Task: estimate the r2SCAN-L result for the Ga_Si defect (site 1 of 6) in As2PtSi3 in P1 (substituted fraction x = 1/18) (remark: doubtful: it includes the strain energy of another functional's geometry).
Answer: substitution energy 0.26 eV

Task: estimate the r2SCAN+rVV10 result for the (110) MoNi2Ti3 surface in P4/mmm (thickness t = 8.7 Å).
Answer: density of states within about 0.2 eV of the Fermi level 1.144 states/eV per atom

Task: estimate the PBEsol+D3(BJ) result for the neutral Vac_P defect (site 2 of 8) in ordered In0.375Ga0.125Al0.5P in Pm (supercell of 32 atoms) (remark: doubtful).
Answer: net spin moment of the cell 0.087 μB and largest spin moment on one atom 0.007 μB

Task: estimate the r2SCAN result for the Na_Ca defect (site 1 of 3) in Ca5O6Sr in C2/m (substituted fraction x = 1/15) (remark: doubtful: the moment doesn't fit the electron count, so bands are partly filled on this k-mesh).
Answer: net spin moment of the cell 0.782 μB and largest spin moment on one atom 0.149 μB

Q: What does HSE06 give for CuMnO2 in I4122?
A: The energy of formation is -1.13 eV per atom.

Q: What does r2SCAN give for the neutral Vac_Cl defect in Br2Cl4Cs2Te in I4/mmm (supercell of 36 atoms)?
A: The net spin moment of the cell is 1 μB and the largest spin moment on one atom is 0.360 μB.

Task: estimate the PBEsol result for Al4Mn3O12Y in Im-3 (remark: not the ground state).
Answer: hole mass (harmonic mean over directions) 2.414 m_e, shear modulus (Hill average) 136.9 GPa, Young's modulus (Hill average) 341.1 GPa, elastic constant C11 397.7 GPa, elastic constant C12 137.4 GPa and elastic constant C44 141.5 GPa

Q: What does SevenNet-l3i5 (machine-learned potential) give for the (10-10) CoNb2Ni3 surface in P63/mmc (thickness t = 4.1 Å)?
A: The surface energy is 1.76 J/m².

Task: estimate the PBEsol result for the Zn_Al defect in AlB2LuO6 in R-3 (substituted fraction x = 1/4).
Answer: substitution energy 6.17 eV

Task: estimate the r2SCAN result for Cu2AlFeS4 in I-4.
Answer: density of states within about 0.4 eV of the Fermi level 0.278 states/eV per atom, spin polarisation near the Fermi level -29.07 % and largest spin moment on one atom 3.642 μB

Task: estimate the LDA result for a sheet of SbP in R3m (2 layers).
Answer: calculated band gap 0.00 eV

Q: What does PBEsol give for Li2RaSnSe4 in I-42m?
A: The energy of formation is -1.14 eV per atom.